Computed values

crystal; space group; functional; Reuss bulk modulus at 300 K by r2SCAN+U [GPa]
Sm2CoAlO6; R-3; r2SCAN+U, Reuss's bound at 300 K; 204.5